According to PET-MAD-S 1.6 (machine-learned potential), Mo2NbW5 (space group Cmmm) has a shear modulus (VRH average) of 97.78 GPa, a Young's modulus (Voigt–Reuss–Hill average) of 253.3 GPa, a Poisson's ratio (Voigt–Reuss–Hill average) of 0.295, a speed of sound (longitudinal, polycrystalline) of 4.663 km s⁻¹, an aggregate shear-wave velocity VS of 2.513 km s⁻¹ and a Debye temperature from elastic constants of 330.5 K.
According to PET-OMat-S (machine-learned potential), CoAlPb (space group Pnma) has a mean atomic volume of 18 Å³/atom.
At the PBEsol level, Al5Pt2Ti (space group I4/mmm) (remark: without LO-TO splitting) shows a highest Γ-point phonon frequency of 343 cm-1.
According to HSE06, Ba2LaNbO6 (space group C2/m) (uniaxially strained by +3% along [010], zero transverse strain) has a calculated E_gap of 4.6 eV.